Calculated properties

LaTi4Pd2 (space group #59) was studied in r2SCAN meta-GGA, where its energy of formation equals -0.39 eV/atom. Ta2O2N (space group #11) (non-spin-polarized) was studied in r2SCAN meta-GGA, where its energy of formation equals -2.12 eV/atom. TiF4 (space group P212121) was studied in r²SCAN+U+rVV10, where its energy of formation equals -3.58 eV/atom. Experimentally, TiF4 (amorphous) has a formation enthalpy of -1649 kJ/mol, or -3.418 eV/atom. Within r²SCAN+rVV10, BiGa2O5 (space group #62) is found to have an energy of formation of -1.73 eV/atom.